Calculated properties

At the PBEsol on HSE06 geometries level, the vacancy-gallium pair (VAl–GaAl) in AlN (charge 0, spin 3/2, about Cs symmetry, nucleus: Al with 4 N at 1.87 to 1.89 Å, 1.88 Å from the atom with the most spin, mean of 2 alike) (remark: the isotropic part lacks core polarization) shows an isotropic ²⁷Al hyperfine coupling a of -6.39 MHz and an axial ²⁷Al hyperfine coupling b (A∥ = a + 2b) of 0.41 MHz.
At the PBEsol on HSE06 geometries level, the hafnium-calcium pair (HfAl–CaAl) in corundum (Al2O3) (charge +1, spin 1/2, about C1 symmetry, nucleus: Al with 6 O at 1.80 to 2.01 Å, 1.97 Å from the atom with the most spin) (remark: the isotropic part lacks core polarization) shows an isotropic ²⁷Al hyperfine coupling a of -12.7 MHz and an axial ²⁷Al hyperfine coupling b (A∥ = a + 2b) of -0.58 MHz.